| formula | system | method | remark | result |
|---|---|---|---|---|
| MoBr2* decomposition to MoBr* + Br* over Mo/N-terminated β-Mo2N(001) | - | harmonic transition-state theory on r2SCAN+rVV10//rev-vdW-DF2 | the same calculation in rev-vdW-DF2 missed its lab check on barriers | log10 of the forward rate constant in s⁻¹ at 200 °C 9.2; log10 of the forward rate constant in s⁻¹ at 300 °C 9.8; log10 of the forward rate constant in s⁻¹ at 400 °C 10.2; log10(k_rev/s⁻¹) at 300 °C, per site at unit coverages 10.5 |
| hydroxylated monoclinic ZrO2 (-111) surface with a bridging OH density of 4.5 nm⁻² | reaction Hf(NO3)4 → Hf(NO3)3* + NO3*, slab cell with a surface area of 1.33 nm² | ωB97M-V//r2SCAN+rVV10 | r2SCAN+rVV10 missed its lab check on barriers; a higher saddle may lie on the way | saddle-point energy relative to the isolated reactants -3.07 eV |